Simulation summary

Compound  Case  Functional  Remark  Result
hydroxylated rutile SnO2(110), with 4.7 terminal OH and 4.7 bridging OH per nm²  ordered monolayer of the silanetriol C4H12O3Si (O-H* + R-Si(OH)3 → O-Si(OH)2R* + H2O, R = butyl), coverage 4.66 molecules nm⁻², 2 per surface cell  rev-vdW-DF2  this kind of calculation missed its lab check; sensitive to the slab's thickness; such tilts were far too large; the silanes aren't cross-linked; includes a rearrangement of the surface  average tilt of the tails away from the perpendicular to the surface 15 °
hydrogen interstitial (H_i) in amorphous Sn-Zn oxide with Sn:Zn = 1:2  charge +1, hydroxyl O bonded to Zn at 1.97, 2.00 and 2.06 Å, next O at 1.59 Å from H  r2SCAN meta-GGA  a learned potential made the glass; this method's wavenumbers just missed their lab check  harmonic O-H stretching frequency 3059 cm^-1; R_O-H 0.997 Å; q_Bader(H) 0.62 e